compound	symmetry	method	theoretical E_g (direct) [eV]
Mg4STe3	P3m1	r2SCAN	2.494